DFT results

We ran rev-vdW-DF2 on the reaction Mo((CH3)3CN)2(N(CH3)2)2* → Mo((CH3)3CN)2(N(CH3)2)* + N(CH3)2* on Mo(110) (remark: this method puts whole depositions too far uphill) and found that its ΔEr (each adsorbed species calculated separately) is -1.05 eV.

When a free-standing (001) slab of polar orthorhombic (Pca21) Hf₀.₅Zr₀.₅O₂ with 6 cation layers (polar axis c, Hf and Zr in alternate planes, with 2 NH3 taken up on each face per 26 Å² cell, faces named by its polarization as cut) is calculated with r2SCAN+rVV10 (remark: not checked against measurements; the film left that phase as it relaxed, and what it became depends on the search), the relative change in interlayer spacing from the bulk value for cation layers 1 and 2 (layer 1 at the positive face of the polarisation) is -10.1 %, the relative change in interlayer spacing from the bulk value for cation layers 2 and 3 (layer 1 at the positive face of the polarisation) is 12.1 %, the relative change in interlayer spacing from the bulk value for cation layers 3 and 4 (layer 1 at the positive face of the polarisation) is -8.9 %, the relative change in interlayer spacing from the bulk value for cation layers 4 and 5 (layer 1 at the positive face of the polarisation) is 12.0 % and the relative change in interlayer spacing from the bulk value for cation layers 5 and 6 (layer 1 at the positive face of the polarisation) is -8.7 %.

We ran PBEsol on r2SCAN geometries on slip by 1/2[110] on (001) in InSb in F-43m (between atomic planes 1.64 Å apart) (remark: not checked against measurements) and found that its γus (normal relaxation only) is 1002 mJ/m².

We ran LDA on r2SCAN geometries on the ISF lying in the (111) plane of cubic copper (Cu) in Fm-3m (under 3% tensile strain along the plane's normal, counting the work against that constant stress) (remark: not checked against measurements) and found that its planar fault energy is 40.7 mJ/m².

When the aqueous cleavage of the Si-O bond of Si(OH)F2-OSiH3 (a cluster model of SiO2) by water (helped by NH4⁺) (3 further explicit waters, etchant at 1 mol/L, associative path) is calculated with ωB97M-V/SMD//B3LYP-D4 (remark: this method missed its lab check; the change with temperature is unreliable), the effective activation Gibbs energy at 80 °C (maximum rise above the lowest preceding minimum, reactants included) is 61.9 kJ/mol and the log10(k_Eyring/s⁻¹) per bond at 80 °C with 1 mol/L etchant is 3.7.

When the band of the O-H stretch of OH bonded to Hf (one mode per cell) at the reacting site before the step O-H* + WF6 → O-WF5* + HF on hydroxylated (-111)-oriented monoclinic HfO₂ surface with 2.3 × 10¹⁴ terminal and 2.3 × 10¹⁴ bridging OH per cm² (1.3 nm² cell) is calculated with PBEsol, the mean length of the bonds involved in the stretch is 0.972 angstrom.

We ran collision theory for hard spheres 5 Å across on the abstraction reaction GeH₄ + OH → GeH₃ + H₂O in the gas phase (remark: not checked against measurements; no saddle was found, and the real rate may be far lower) and found that its upper-bound log₁₀[k∞(100 °C)/(cm³ molec⁻¹ s⁻¹)] is -9.2, its upper-bound log₁₀[k∞(200 °C)/(cm³ molec⁻¹ s⁻¹)] is -9.2, its upper-bound log₁₀[k∞(300 °C)/(cm³ molec⁻¹ s⁻¹)] is -9.1 and its upper-bound log₁₀[k∞(400 °C)/(cm³ molec⁻¹ s⁻¹)] is -9.1.

We ran PBEsol (partly with r2SCAN force constants) + T-matrix and Boltzmann transport on a Si_Zn center in rhombohedral indium gallium zinc oxide (ZnInGaO₄) in R3m (ordered model, charge +2, no free-carrier scattering, 1e20 defects/cm³, averaged over directions) (remark: the same calculation in r2SCAN missed its lab check on dopants that give free carriers; the defect's scattering is probably a little low; the real, disordered material conducts heat much less well) and found that its phonon thermal conductivity at 300 K with defect-induced force-constant changes but no mass difference is 17.5 W m⁻¹ K⁻¹.

When the lutetium–hafnium neutral-atom pair in isolation (lowest electronic state found, the interaction energy over the bare nuclei's repulsion) is calculated with scalar-relativistic r2SCAN (remark: not checked against measurements), the screening function φ(0.4 Å) is 0.0529, the screening function φ(0.45 Å) is 0.0412, the screening function φ(0.5 Å) is 0.0324, the screening function φ(0.6 Å) is 0.0199, the screening function φ(0.7 Å) is 0.0124 and the screening function φ(0.8 Å) is 0.00800.

When an H atom (neighbours Zn at 1.70 Å (which has 4 O), Zn at 2.04 Å (4 O); nearest O at 2.28 and 2.31 Å) with the most spin in its sphere at interstitial H (charge 0; as H on metal; nearest metals Zn at 1.7 Å, Zn at 2.0 Å, In at 2.9 Å, In at 3.0 Å and In at 3.2 Å) in amorphous phase of In-Ga-Zn-O with 3:1:1 cation stoichiometry is calculated with HSE06 on r2SCAN geometries (remark: a learned potential made the glass; the structure isn't a minimum in HSE06; this form is never the stable one in HSE06), the isotropic hyperfine coupling a_iso(¹H) is 1004 MHz, the principal value of A(¹H) with the smallest magnitude is 999 MHz, the middle eigenvalue of the ¹H hyperfine matrix (ordered by magnitude) is 1005 MHz and the largest-magnitude principal value of the ¹H hyperfine tensor is 1009 MHz.

When an In atom (bonded to 5 O; 3.95 Å from the defect) at an O vacancy (charge +2; the missing O was bonded to 3 In and 1 Zn; nearest metals Zn at 1.9 Å, In at 2.3 Å, In at 2.4 Å, In at 2.6 Å and In at 3.4 Å) in amorphous phase of In-Ga-Zn-O with 3:1:2 cation stoichiometry is calculated with LAK on r2SCAN geometries (remark: such values missed their lab check, which had only other elements; a learned potential made the glass; includes a lasting rearrangement of the glass), the ¹¹⁵In quadrupole coupling C_Q (eQV_zz/h) is -198 MHz.

When H-substituted InGaZnO₄ (R3m, 6.25% of the O sublattice, 3.1×10²¹ cm⁻³) (crystal with Ga and Zn in separate layers, periodic array of neutral dopants, site beside 1 Ga and 3 Zn, at the undoped r2SCAN lattice, no spin-orbit coupling) is calculated with TASK on r2SCAN geometries (remark: the same calculation in HSE06 missed its lab check; the Fermi level is uncertain), the EF relative to the VB edge is 4.585 eV and the energy upshift ΔE of the fundamental absorption edge is 1.923 eV.

When a Ni_Y center in cubic yttrium(III) oxide in Ia-3 (in its lowest form at each charge) is calculated with DD-r2SCAN (remark: not checked against measurements), the defect relaxation volume for q = 0 is -13.2 Å3.

We ran r2SCAN+rVV10 on N-doped tetragonal (P42/nmc) ZrO₂ with N on 3.12% of anion sites and charge-compensating O vacancies on 1.56% of O sites (stress-free, Zr32O61N2 cell) and found that its unit-cell volume per cation site is 33.51 Å3.

When an isolated pair of neutral V and Tc atoms (lowest electronic state found, head-on collision, by centre-of-mass energy) is calculated with scalar-relativistic LDA (remark: not checked against measurements), the minimum interatomic separation R_min in a collision at 1 eV is 1.395 angstrom, the minimum interatomic separation R_min in a collision at 3 eV is 1.366 angstrom, the minimum interatomic separation R_min in a collision at 10 eV is 1.293 angstrom, the minimum interatomic separation R_min in a collision at 30 eV is 1.170 angstrom, the minimum interatomic separation R_min in a collision at 100 eV is 0.981 angstrom and the minimum interatomic separation R_min in a collision at 300 eV is 0.791 angstrom.

When perovskite BaTiO3 with 7 Sn for Ti in 8 formula units (one quasi-random cell, stress-free, space group Pm-3m) is calculated with HSE06 on r2SCAN+rVV10 geometries (remark: not checked against measurements), the calculated band gap is 3.3 eV.

When orthorhombic nickel monosilicide (NiSi) in Pnma (0.2 at.% excess Ni) is calculated with r2SCAN + dilute-defect thermodynamics (remark: this method missed its lab check on diffusion in compounds; a lower path may exist), the Ea^eff (V_Ni, a axis, 300 °C), formation + migration is 4.76 eV, the Q_eff ∥ a (300 °C, Ni antisite-vacancy pair, formation + migration) is 2.10 eV and the Q_eff ∥ a (300 °C, Si antisite-vacancy pair, formation + migration) is 8.50 eV.

When an O atom (bonded to 3 Ga; 3.01 Å from the defect) at an O vacancy holding two H (charge 0; as two H on metals; the missing O was bonded to 3 Ga; nearest metals Ga at 1.6 Å, Ga at 1.8 Å, Ga at 2.7 Å, Ga at 2.8 Å and Ga at 3.4 Å) in amorphous Ga2O3 is calculated with r²SCAN (remark: not checked against measurements; a learned potential made the glass; with the core hole its sign may differ), the initial-state ΔBE(O 1s) vs. the O mean in the defect-free film is -0.62 eV and the initial-state ΔBE(O 1s) vs. the same atom without the defect is 0.02 eV.

When a Ge DB (three Ge back bonds) with the DB atom replaced by N near the Al₂O₃/Ge(001) interface (0.3 Å into the Ge from interface 1, the upper (001) face of Ge against Al2O3) is calculated with HSE06 (remark: one site in one model; one charge is only metastable; this method missed its lab check), the thermodynamic transition level ε(+1/0) relative to the Ge valence band maximum is -0.18 eV and the thermodynamic transition level ε(-1/-2) relative to the Ge valence band maximum is 0.71 eV.

We ran r²SCAN on C on N's site next to Ge on Al's site in wurtzite AlN in P63mc (charge 0) (remark: such values missed their lab check, which had only other elements) and found that its ΔEB(Al 2p) relative to the perfect crystal (initial state, mean of 3 atoms 2.4 Å from the defect centre) is -0.48 eV, its initial-state shift in Al 2p core-electron binding energy (ΔCEBE) from its perfect-crystal value, for a single atom 2.9 Å from the defect center is 0.16 eV, its ΔEB(Al 2p) relative to the perfect crystal (initial state, mean of 2 atoms 3.3 Å from the defect centre) is 0.10 eV and its ΔEB(Al 2p) relative to the perfect crystal (initial state, mean of 2 atoms 3.7 Å from the defect centre) is 0.11 eV.

We ran ωB97X-D3(BJ) on the protolytic elimination of CH₃CHCH₂ from Rh(CH₂CHCH₂)(CO)₂ + HCl to form RhCl(CO)₂ in the gas phase and found that its activation entropy at 298 K and 1 bar relative to the separated reactants on the singlet surface is -144.4 J/(mol K) and its ZPE(TS) − ΣZPE(isolated reactants) for the singlet path is 1.7 kJ/mol.

When an N atom (in H4HfN2; bonded to 2 H and Hf; one of 2 alike) of the adsorbed product of the step N-H* + N-Hf(NH2)3* → (N)2Hf(NH2)2* + NH3 (earlier: HfCl4 binds at N-H and loses Cl as HCl, then NH3 replaces the grafted group's Cl with NH2, releasing HCl (three times)) on β-Si3N4(0001) with 6.0 NH2 and 6.0 NH per nm² (coverage 0.67 per nm²) is calculated with r2SCAN on r2SCAN+rVV10 geometries (remark: the product may have lower forms), the initial-state Bader charge of N (no core hole) is -1.41 e, the QTAIM charge of N in the presence of the core hole, including the hole's charge is -1.29 e, the adsorbate Bader electron gain in the core-hole state (overstates charge transfer) is 0.25 and the range of initial-state N 1s core-level shifts among like atoms (max − min) is 0.16 eV.

When Cl_S-v_S in 2H-tungsten disulphide (2H polytype, at the measured lattice, charge -1, atom: Cl with 3 W at 2.43 to 2.44 Å and 2 S at 3.10 Å, part of the defect) is calculated with r²SCAN, the ground-state partial charge on chlorine from Bader analysis is -0.54 e.

We ran LC-ωPBE-D3(BJ)/SMD//B3LYP-D4 on the aqueous Si(OH)₃-OSi(OSiH₃)₃ + F⁻ reaction (Si–O cleavage, SiO₂ cluster model) (3 further explicit waters, etchant at 1 mol/L, associative path) (remark: this method missed its lab check) and found that its effective activation Gibbs energy at 25 °C (maximum rise above the lowest preceding minimum, reactants included) is 54.9 kJ/mol and its log10(k_Eyring/s⁻¹) per bond at 25 °C with 1 mol/L etchant is 3.2.

We ran RPBE on rescaled PBEsol geometries on a free-standing 0.78 nm thick (100) film of Pt in Fm-3m (4 atomic layers) (remark: not checked against measurements) and found that its energy ΔE above the bulk crystalline phase (T = 0 K) is 0.393 eV/atom and its (E − E_bulk)/A at 0 K (A the nominal surface area) is 1.58 J/m².

We ran r2SCAN with half a core hole on a random O atom in amorphous phase of In-Ga-Zn-O with 4:2:3 cation stoichiometry (defect-free) (remark: such values missed their lab check; a learned potential made the glass) and found that its 1σ(E_centroid) for O K-edge XAS over 32 sites is 0.33 eV, its intensity-weighted mean energy of O K-edge absorption in the 528–548 eV range, averaged over the 3 sites where the absorber bonds to 2 In, 1 Ga and 1 Zn, with spectra broadened by 1 eV and calibrated to the measured peak of ZnO is 538.82 eV, its normalized first moment of the O K-edge XAS (528 to 548 eV, 1 eV broadening, aligned to the measured ZnO peak), averaged across the 3 sites with bonds to 2 In and 1 Zn is 538.52 eV, its normalized first moment of the O K-edge XAS (528 to 548 eV, 1 eV broadening, aligned to the measured ZnO peak), averaged across the 3 sites with bonds to 3 In and 1 Zn is 538.53 eV, its normalized first moment of the O K-edge XAS (528 to 548 eV, 1 eV broadening, aligned to the measured ZnO peak), averaged across the 4 sites with bonds to 1 In and 2 Ga is 538.98 eV and its intensity-weighted mean energy of O K-edge absorption in the 528–548 eV range, averaged over the 6 sites where the absorber bonds to 1 In, 1 Ga and 1 Zn, with spectra broadened by 1 eV and calibrated to the measured peak of ZnO is 538.80 eV.

We ran rev-vdW-DF2//r2SCAN+rVV10 on the reaction HfCl4 → HfCl3* + Cl* at a full inhibitor layer of butanethiol (bound by BuSH → C4H9S* + ½ H2; 5.7 per nm²) on Ru (0001), bare (1.57 nm² cell) (remark: not checked against measurements; the inhibitors move aside, over an unknown barrier) and found that its reaction energy before product desorption, relative to the separated reactants is 1.17 eV.

We ran PBE0-D3(BJ)//ωB97X-D3(BJ) on the reaction RuOBr₂(g) + e⁻ → RuBr₂⁻(g) + O(g) (remark: not checked against measurements; a ground state's spin is unsure) and found that its 0 K thermochemical limit for the reaction is 1.50 eV.

When the antipolar Pbca phase of Hf₀.₅Zr₀.₅O₂ with 6.25% Ce substitution on the cation sublattice (clamped to the polar phase's (111) plane at +2% biaxial strain, in its own lowest orientation, one quasi-random Hf15Zr15Ce2O64 cell) is calculated with r2SCAN+rVV10, the ECN of O is 3.4 and the average bond distance of O to its bonded neighbors is 2.162 angstrom.

We ran B2GP-PLYP-D3(BJ)//ωB97X-D3(BJ) on the reaction WF₅(NH₂)(g) + e⁻ → WF₄(NH₂)(g) + F⁻(g) (remark: not checked against measurements) and found that its 0 K thermochemical limit for the reaction is 1.06 eV.

When a V_O filled by two H in amorphous In-Zn-O, In:Zn = 5:1 (6 sampled sites that can trap electrons, Fermi level at the conduction band minimum) is calculated with HSE06 (relaxed in HSE06) (remark: a learned potential made the glass; not checked against measurements), the fraction of sites for which q = +2 is the stable charge state is 100 %.

When S in place of one Al atom 5.5 Å below the Al-terminated γ-TiAl(110) surface (indices of the four-atom cell) is calculated with RPBE on rescaled rev-vdW-DF2 geometries (remark: the same calculation in rev-vdW-DF2 missed its lab check on pure metals), the S-for-Al substitutional energy with μ(S) = E(H₂S, gas) − E(H₂, gas) and μ(Al) = E(solid Al) per atom is 0.91 eV.